First-principles data

formula  space group  functional  result
Rb3KAu2Bi2  Pm  r²SCAN+rVV10  nearest neighbours (Au–Bi) 2.74 Å; nearest neighbours (K–Au) 3.49 Å; nearest neighbours (Rb–Au) 3.57 Å
triclinic C8H8O5  P-1  r²SCAN+rVV10  nearest neighbours (H–O) 1.01 Å; nearest neighbours (C–H) 1.08 Å; nearest neighbours (C–O) 1.22 Å; nearest neighbours (C–C) 1.36 Å
alpha-Li3AlF6  -  r2SCAN  nearest neighbours (Al–F) 1.79 Å; nearest neighbours (Li–F) 1.86 Å
CrTi2(PO4)3  C2/c  r²SCAN+U  nearest neighbours (P–O) 1.52 Å; nearest neighbours (Ti–O) 1.91 Å; nearest neighbours (Cr–O) 2.09 Å
trigonal Zr2PdCu3Al2  P3m1  r2SCAN  nearest neighbours (Cu–Al) 2.52 Å; nearest neighbours (Pd–Al) 2.57 Å; nearest neighbours (Zr–Cu) 2.67 Å
rhombohedral La2Te3  R-3c  r²SCAN+rVV10  nearest neighbours (La–Te) 3.19 Å
rhombohedral Ca3HgI8  R-3m  r²SCAN+rVV10  nearest neighbours (Hg–I) 3.06 Å; nearest neighbours (Ca–I) 3.11 Å
tetragonal SrCa4Zn  P4/mmm  r2SCAN  nearest neighbours (Ca–Zn) 3.22 Å; nearest neighbours (Ca–Ca) 3.46 Å; nearest neighbours (Sr–Sr) 3.84 Å
Hf4TiZn3  P4/mmm  r2SCAN  nearest neighbours (Hf–Zn) 2.85 Å; nearest neighbours (Hf–Ti) 2.94 Å
trigonal NaCaRhCl6  P-31c  r²SCAN+rVV10  nearest neighbours (Rh–Cl) 2.36 Å; nearest neighbours (Ca–Cl) 2.71 Å; nearest neighbours (Na–Cl) 2.79 Å
tetragonal La5Pd2Ga  I4/mcm  r2SCAN  nearest neighbours (Pd–Pd) 3.00 Å; nearest neighbours (La–Pd) 3.11 Å; nearest neighbours (La–Ga) 3.38 Å
triclinic C8H5N5  P-1  r²SCAN+rVV10  nearest neighbours (C–H) 1.08 Å; nearest neighbours (C–N) 1.15 Å
monoclinic RuTa2(P2O7)3  P21/c  r2SCAN  nearest neighbours (P–O) 1.47 Å; nearest neighbours (Ta–O) 1.95 Å; nearest neighbours (Ru–O) 2.09 Å
rhombohedral Sr2Ni16Al  R3m  r2SCAN  nearest neighbours (Ni–Al) 2.31 Å; nearest neighbours (Ni–Ni) 2.37 Å; nearest neighbours (Sr–Ni) 2.99 Å
monoclinic Li3USn2S6  C2/m  r2SCAN  nearest neighbours (Li–S) 2.60 Å; nearest neighbours (U–S) 2.62 Å; nearest neighbours (Sn–S) 2.86 Å
tetragonal Sr2Ni4GeP3  P-4m2  r2SCAN  nearest neighbours (Ni–P) 2.34 Å; nearest neighbours (Ni–Ge) 2.35 Å; nearest neighbours (Sr–P) 3.11 Å
orthorhombic InGa4Te7  Pmn21  r²SCAN+rVV10  nearest neighbours (Ga–Te) 2.60 Å; nearest neighbours (In–Te) 2.94 Å
Ca2Cu5Al12  R-3m  r2SCAN  nearest neighbours (Cu–Al) 2.55 Å; nearest neighbours (Cu–Cu) 2.60 Å; nearest neighbours (Ca–Al) 3.22 Å
rhombohedral Ca2LaMg9  R-3m  r2SCAN  nearest neighbours (Mg–Mg) 3.05 Å; nearest neighbours (Ca–Mg) 3.55 Å; nearest neighbours (La–Mg) 3.55 Å
monoclinic LiEuVF6  C2/c  r²SCAN+U  nearest neighbours (V–F) 1.98 Å; nearest neighbours (Li–F) 2.01 Å; nearest neighbours (Eu–F) 2.36 Å
rhombohedral Y8GeSi3Se4  R-3m  r2SCAN  nearest neighbours (Y–Si) 2.86 Å; nearest neighbours (Y–Ge) 2.87 Å; nearest neighbours (Y–Se) 2.98 Å
La5AgTe8  I-4  r²SCAN+rVV10  nearest neighbours (Ag–Te) 3.09 Å; nearest neighbours (La–Te) 3.20 Å
rhombohedral HfTi2Zn9  R-3m  r2SCAN  nearest neighbours (Zn–Zn) 2.47 Å; nearest neighbours (Ti–Zn) 2.89 Å; nearest neighbours (Hf–Zn) 2.91 Å
Ti2Zn2GaAl  P-6m2  r2SCAN  nearest neighbours (Zn–Al) 2.44 Å; nearest neighbours (Zn–Ga) 2.44 Å; nearest neighbours (Ti–Zn) 2.84 Å